First-principles data

Q: What does MACE-MPA-0+D3(BJ) (machine-learned potential) give for InGaAl2S6 (No. 146)?
A: The elastic tensor component C44 is 27.17 GPa, the ν_H is 0.341, the longitudinal sound speed in the polycrystalline material is 6.053 km s⁻¹, the transverse acoustic velocity v_T in polycrystalline form is 2.972 km s⁻¹ and the Debye temperature from elastic wave velocities is 375.7 K.

Task: estimate the DFT-LDA result for HgCd2S2Se (P3m1).
Answer: elastic tensor component C44 14.08 GPa

Q: What does SevenNet-0 (machine-learned potential) give for CuGaTi2O6 (R3)?
A: The elastic tensor component C44 is 36.16 GPa, the ν_H is 0.357, the longitudinal sound speed in the polycrystalline material is 6.742 km s⁻¹, the transverse acoustic velocity v_T in polycrystalline form is 3.181 km s⁻¹ and the Debye temperature from elastic wave velocities is 485.7 K.

Task: estimate the DFT-LDA result for 1T-VCl2 (P-3m1) (remark: not the ground state).
Answer: elastic tensor component C44 11.81 GPa, maximum site-projected spin moment 3.067 μ_B and ν_H 0.273

Q: What does MACE-MPA-0 (machine-learned potential) give for Au3Cu3Sn5Sb (No. 156)?
A: The elastic tensor component C44 is 21.05 GPa, the ν_H is 0.384, the longitudinal sound speed in the polycrystalline material is 3.108 km s⁻¹, the transverse acoustic velocity v_T in polycrystalline form is 1.349 km s⁻¹ and the Debye temperature from elastic wave velocities is 162.5 K.

Task: estimate the PET-OMat-S (machine-learned potential) result for SrMg2Bi2 (P-3m1) (on the lattice of CaMg2Bi2).
Answer: elastic tensor component C44 25.56 GPa, ν_H 0.280, longitudinal sound speed in the polycrystalline material 3.544 km s⁻¹, transverse acoustic velocity v_T in polycrystalline form 1.960 km s⁻¹ and Debye temperature from elastic wave velocities 207.3 K

Q: What does r2SCAN meta-GGA give for simple cubic bismuth?
A: The elastic tensor component C44 is 7.74 GPa and the ν_H is 0.324.
As measured, Bi (rhombohedral) has a Poisson's ratio of 0.33 (polycrystal, derived from measured elastic moduli).

Q: What does MACE-MPA-0 (machine-learned potential) give for HfVC (No. 156)?
A: The elastic tensor component C44 is 41.65 GPa, the ν_H is 0.314, the longitudinal sound speed in the polycrystalline material is 4.864 km s⁻¹, the transverse acoustic velocity v_T in polycrystalline form is 2.531 km s⁻¹ and the Debye temperature from elastic wave velocities is 354.3 K.

Q: What does MACE-MPA-0 (machine-learned potential) give for AgCd2CCl (No. 123)?
A: The elastic tensor component C44 is 14.16 GPa, the ν_H is 0.349, the longitudinal sound speed in the polycrystalline material is 3.855 km s⁻¹, the transverse acoustic velocity v_T in polycrystalline form is 1.858 km s⁻¹ and the Debye temperature from elastic wave velocities is 231.9 K.

Task: estimate the DFT (PBEsol) result for CuPt-ordered InGaAs2 (remark: doubtful).
Answer: elastic tensor component C44 28.34 GPa, ν_H 0.280, empirical-model Hv 4.675 GPa, longitudinal sound speed in the polycrystalline material 4.353 km s⁻¹, transverse acoustic velocity v_T in polycrystalline form 2.407 km s⁻¹ and Debye temperature from elastic wave velocities 269.6 K

Q: What does MACE-MPA-0 (machine-learned potential) give for TiCo2Al3 (No. 164)?
A: The elastic tensor component C44 is 50.94 GPa, the ν_H is 0.313, the longitudinal sound speed in the polycrystalline material is 5.823 km s⁻¹, the transverse acoustic velocity v_T in polycrystalline form is 3.036 km s⁻¹ and the Debye temperature from elastic wave velocities is 422.9 K.

Q: What does PET-OMat-S (machine-learned potential) give for Pb2Ge5Si5 (No. 156)?
A: The elastic tensor component C44 is 27.67 GPa, the ν_H is 0.263, the longitudinal sound speed in the polycrystalline material is 4.401 km s⁻¹, the transverse acoustic velocity v_T in polycrystalline form is 2.496 km s⁻¹ and the Debye temperature from elastic wave velocities is 282.4 K.

Q: What does MACE-MPA-0 (machine-learned potential) give for zinc germanium nitride (ZnGeN2) (No. 160)?
A: The elastic tensor component C44 is 63.13 GPa, the ν_H is 0.278, the longitudinal sound speed in the polycrystalline material is 6.618 km s⁻¹, the transverse acoustic velocity v_T in polycrystalline form is 3.669 km s⁻¹ and the Debye temperature from elastic wave velocities is 529.6 K.

Q: What does DFT (PBEsol) give for Pd2NCl (No. 115) (in the Pt2NCl lattice)?
A: The elastic tensor component C44 is 12.74 GPa, the ν_H is 0.396, the longitudinal sound speed in the polycrystalline material is 4.583 km s⁻¹, the transverse acoustic velocity v_T in polycrystalline form is 1.900 km s⁻¹ and the Debye temperature from elastic wave velocities is 259.5 K.

Task: estimate the r2SCAN meta-GGA result for K2CdZnBi2 (No. 187) (remark: doubtful).
Answer: elastic tensor component C44 9.54 GPa, ν_H 0.236, longitudinal sound speed in the polycrystalline material 2.737 km s⁻¹, transverse acoustic velocity v_T in polycrystalline form 1.609 km s⁻¹ and Debye temperature from elastic wave velocities 161.3 K

Q: What does SevenNet-l3i5 (machine-learned potential) give for Cu2Co3Ni3 (P-4m2)?
A: The elastic tensor component C44 is 121.8 GPa.